r²SCAN gives the N_Ni–N_Ni pair (both N atoms off-center) in NiSi (space group Pnma) (structure type: MnP, supercell size: 96 sites) (remark: not checked against measurements; may include binding to the vacancy beside N; the two sharing one site, which wasn't tried, may be lower; the interaction reaches far, so further shells and periodic images may matter) a binding energy (of the most stable configuration found, positive if they attract) of 1.636 eV.
r²SCAN gives a pair of substitutional silicon (replacing ruthenium) and interstitial oxygen atoms in Ru (space group P6_3/mmc) (cell with 96 lattice sites, defect–defect distance 2.94 Å, 3 bridging host atoms, O 4-fold coordinated to Ru) (remark: not checked against measurements) a binding energy (positive if they attract) of -0.218 eV.
PBEsol on rescaled r²SCAN geometries gives the substitutional Rh-F pair (both on Cu sites) in Cu (space group Fm-3m) (supercell of 108 sites, pair 2.97 Å apart on sites 2.53 Å apart, no host atom adjacent to both) (remark: the same calculation in r2SCAN missed its lab check on indium's pairs in Cu and Ag) a binding energy (positive if they attract) of -0.136 eV.
r²SCAN predicts that a pair of substitutional magnesium (replacing molybdenum) and interstitial nitrogen atoms in Mo (space group Im-3m) (cell with 108 lattice sites, defect–defect distance 3.51 Å, 2 bridging host atoms, N 6-fold coordinated to Mo) (remark: not checked against measurements; the interaction reaches far, so further shells and periodic images may matter) has a binding energy (positive if they attract) of 0.259 eV.
PBEsol on rescaled r²SCAN geometries gives the interstitial-interstitial N–O complex in Co (space group Fm-3m) (108-site cell, pair separation 4.30 Å, no common host neighbours, N with 6 and O with 6 Co neighbours) (remark: not checked against measurements) a binding energy (positive if they attract) of -0.048 eV.
RPBE on rescaled r²SCAN geometries gives the substitutional Mn-Ti pair (both on Al sites) in Al (space group Fm-3m) (108-site supercell, pair separation 2.89 Å, ideal site separation 2.82 Å, 4 common host neighbors, antiparallel spins) (remark: the same calculation in r2SCAN missed its lab check on indium's pairs in Cu and Ag) a binding energy (positive if they attract) of -0.088 eV.
RPBE on rescaled r²SCAN geometries predicts that a pair of substitutional titanium (replacing aluminum) and interstitial hydrogen atoms in RuAl (space group Pm-3m) (structure type: CsCl, supercell size: 108 sites) (remark: not checked against measurements) has a binding energy (of the most stable configuration found, positive if they attract) of 0.143 eV.
r²SCAN gives a pair of substitutional manganese (replacing rhodium) and interstitial oxygen atoms in Rh (space group Fm-3m) (cell with 108 lattice sites, defect–defect distance 3.18 Å, 2 bridging host atoms, O 4-fold coordinated to Rh) (remark: not checked against measurements) a binding energy (positive if they attract) of 0.001 eV.